crystal	space group	functional	cohesive energy missed by the RPA [eV/atom]
akimotoite (MgSiO3)	R-3	derived from diffusion Monte Carlo on cohesion (with LDA's fixed nodes) and from the RPA on formation and cohesion (on r2SCAN's orbitals)	0.25
LiAsF6	R-3	derived from diffusion Monte Carlo on cohesion (with LDA's fixed nodes) and from the RPA on formation and cohesion (on r2SCAN's orbitals)	0.24
orthorhombic MgSiN2	Pna21	derived from diffusion Monte Carlo on cohesion (with LDA's fixed nodes) and from the RPA on formation and cohesion (on r2SCAN's orbitals)	0.19
alpha-aluminium trifluoride	-	derived from diffusion Monte Carlo on cohesion (with LDA's fixed nodes) and from the RPA on formation and cohesion (on r2SCAN's orbitals)	0.27
Be2AsN3	#36	derived from diffusion Monte Carlo on cohesion (with LDA's fixed nodes) and from the RPA on formation and cohesion (on r2SCAN's orbitals)	0.16
aluminium antimonate	#155	derived from diffusion Monte Carlo on cohesion (with LDA's fixed nodes) and from the RPA on formation and cohesion (on r2SCAN's orbitals)	0.32
phosphorus(V) bromide	#129	derived from diffusion Monte Carlo on cohesion (with LDA's fixed nodes) and from the RPA on formation and cohesion (on r2SCAN's orbitals)	0.17
antifluorite diberyllium carbide	-	derived from diffusion Monte Carlo on cohesion (with LDA's fixed nodes) and from the RPA on formation and cohesion (on r2SCAN's orbitals)	0.20
CaAlO(AsO4)	C2/c	derived from diffusion Monte Carlo on cohesion (with LDA's fixed nodes) and from the RPA on formation and cohesion (on r2SCAN's orbitals)	0.26
silicon(IV) oxide	#152	derived from diffusion Monte Carlo on cohesion (with LDA's fixed nodes) and from the RPA on formation and cohesion (on r2SCAN's orbitals)	0.34
dolomite calcium magnesium dicarbonate	-	derived from diffusion Monte Carlo on cohesion (with LDA's fixed nodes) and from the RPA on formation and cohesion (on r2SCAN's orbitals)	0.35
barium metaantimonate	#162	derived from diffusion Monte Carlo on cohesion (with LDA's fixed nodes) and from the RPA on formation and cohesion (on r2SCAN's orbitals)	0.26
CaAl2C2	#164	derived from diffusion Monte Carlo on cohesion (with LDA's fixed nodes) and from the RPA on formation and cohesion (on r2SCAN's orbitals)	0.34
cristobalite-type BAsO4	I-4	derived from diffusion Monte Carlo on cohesion (with LDA's fixed nodes) and from the RPA on formation and cohesion (on r2SCAN's orbitals)	0.34
tetragonal magnesium difluoride	-	derived from diffusion Monte Carlo on cohesion (with LDA's fixed nodes) and from the RPA on formation and cohesion (on r2SCAN's orbitals)	0.23
Al4(P2S6)3	#5	derived from diffusion Monte Carlo on cohesion (with LDA's fixed nodes) and from the RPA on formation and cohesion (on r2SCAN's orbitals)	0.14